r2SCAN+rVV10 run on bare a-Al₂O₃, tetrakis(dimethylamido)hafnium adsorbed on a full inhibitor layer of (dimethylamino)trimethylsilane (bound by SiMe3(NMe2) → SiC4H12N* + CH3*; 0.9 per nm²), 1.11 nm² cell (remark: one patch of a glass that a learned potential made) finished: shortest distance from the molecule's H to the surface's Al = 2.97 Å, height of the precursor's Hf above the undisturbed layer's top heavy atom = 0.9 Å, net Bader charge of the adsorbed molecule = -0.01 e